amorphous InGaZnO4, O atom (bonded to 1 In and 3 Zn; 3.88 Å from the defect) at an O vacancy (charge +2; the missing O was bonded to 1 In, 1 Ga and 1 Zn; nearest metals Ga at 2.1 Å, Zn at 2.1 Å, In at 2.5 Å, Ga at 3.0 Å and Zn at 3.4 Å) / r²SCAN (remark: such values missed their lab check; a learned potential made the glass; the sign means little, as η is near 1) / C_Q (e²qQ/h) of ¹⁷O: 2.37 MHz / EFG asymmetry parameter η: 0.96